At the r2SCAN+rVV10 level, MoOCl4 adsorbed on (101) face of α-cristobalite (SiO2) bearing 4.9 NH2 groups per square nanometer (1.63 nm² surface unit cell) (remark: the slab has a lower form; the surface is metastable, as it has a lower form) shows a shortest distance from the molecule's Mo to the surface's N of 2.46 Å and a net molecular charge in the adsorbed state (Bader partitioning) of -0.13 e.